Within PBEsol+D3(BJ), orthorhombic CdSb<sub>2</sub> (space group Pna2<sub>1</sub>) is found to have an average electron effective mass of 0.11 mₑ. Within r²SCAN, Rb5AgC2O6F2 (space group Pm) is found to have an average electron effective mass of 0.75 mₑ. Within DFT-LDA, orthorhombic Al<sub>2</sub>K<sub>2</sub>Po<sub>3</sub>Te (space group Fmm2) is found to have an average electron effective mass of 0.27 mₑ. Within GGA-PBEsol, triclinic Zn<sub>2</sub>GaSbSO<sub>5</sub> (space group P1) is found to have an average electron effective mass of 0.16 mₑ. Within GGA-PBEsol, orthorhombic TiMgO<sub>3</sub> (space group Cmcm) is found to have an average electron effective mass of 1.10 mₑ. monoclinic HgCdSr<sub>4</sub>As<sub>4</sub> (space group Cm) was studied in r²SCAN, where its average electron effective mass equals 0.11 mₑ. Within HISS, trigonal Cu<sub>2</sub>Mg<sub>2</sub>Ca<sub>3</sub>As<sub>4</sub> (space group P-3m1) is found to have an average electron effective mass of 0.40 mₑ. Within GGA-PBEsol, trigonal B<sub>3</sub>PAsSb (space group P3m1) is found to have an average electron effective mass of 0.33 mₑ. trigonal PbAlO<sub>3</sub> (space group P-31m) was studied in SCAN, where its average electron effective mass equals 0.11 mₑ. Within GGA-PBEsol, KNa2CaH5 (space group Immm) is found to have an average electron effective mass of 0.64 mₑ. Within GGA-PBEsol, NaZnP (space group P63/mmc) is found to have an average electron effective mass of 0.13 mₑ. ZrRuTe (space group F-43m) was studied in DFT-LDA, where its average electron effective mass equals 0.31 mₑ. AgGaP2Se5S (space group P1) was studied in rVV10 (remark: doubtful: the gap is so narrow that the bands may be inverted), where its average electron effective mass equals 0.17 mₑ. tetragonal Ag<sub>2</sub>MgSiSe<sub>4</sub> (space group I-4) was studied in WC, where its average electron effective mass equals 0.13 mₑ. tetragonal SrBaSbF (space group P4/nmm) was studied in r²SCAN, where its average electron effective mass equals 1.05 mₑ. rhombohedral AuRb<sub>2</sub>I (space group R-3m) was studied in TPSS (remark: doubtful), where its average electron effective mass equals 0.55 mₑ. monoclinic Au<sub>3</sub>K<sub>2</sub>RbCs<sub>3</sub>Cl<sub>3</sub> (space group Cm) was studied in GGA-PBEsol, where its average electron effective mass equals 0.43 mₑ. Within HSE, monoclinic Cd<sub>4</sub>K<sub>2</sub>RbCsAs<sub>4</sub> (space group C2/m) is found to have an average electron effective mass of 0.04 mₑ. tetragonal LiBS<sub>2</sub> (space group I-42d) was studied in GGA-PBEsol, where its average electron effective mass equals 0.41 mₑ. NaInS2 (space group P3m1) was studied in SOGGA, where its average electron effective mass equals 0.20 mₑ. Rb3KCu4O4 (space group Imm2, orthorhombic) was studied in r²SCAN, where its average electron effective mass equals 1.06 mₑ. Within r²SCAN, tetragonal AlKS<sub>2</sub> (space group P-4m2) is found to have an average electron effective mass of 0.35 mₑ. Within HSE06+D3(BJ), triclinic Au<sub>2</sub>AsPSe<sub>8</sub> (space group P1) is found to have an average electron effective mass of 0.48 mₑ. orthorhombic MgRb<sub>2</sub>CsCl<sub>5</sub> (space group Immm) was studied in GGA-PBEsol, where its average electron effective mass equals 0.41 mₑ. trigonal Al<sub>3</sub>NP<sub>2</sub> (space group P3m1) was studied in SCAN+rVV10, where its average electron effective mass equals 0.21 mₑ. Within r²SCAN, monoclinic SnSrS<sub>3</sub> (space group C2/m) is found to have an average electron effective mass of 0.71 mₑ. monoclinic Pb<sub>6</sub>S<sub>5</sub>Te (space group C2/m) was studied in r2SCAN-L (remark: doubtful), where its average electron effective mass equals 0.18 mₑ. tetragonal GaCo<sub>2</sub>LiO<sub>4</sub> (space group I-42m) was studied in TASK (remark: not the ground state), where its average electron effective mass equals 1.59 mₑ. triclinic HgCdPb<sub>4</sub>S<sub>4</sub>Se<sub>2</sub> (space group P1) was studied in WC, where its average electron effective mass equals 0.24 mₑ. Within r²SCAN, CdZn4Se4Te (space group R3m) (remark: doubtful: the gap is so narrow that the bands may be inverted) is found to have an average electron effective mass of 0.09 mₑ. Within r2SCAN+D4, monoclinic MgCaAsN<sub>3</sub> (space group P2<sub>1</sub>) is found to have an average electron effective mass of 0.33 mₑ. Within r2SCAN+D3(BJ), tetragonal Au<sub>2</sub>BrI (space group P-42<sub>1</sub>m) (remark: doubtful) is found to have an average electron effective mass of 0.58 mₑ.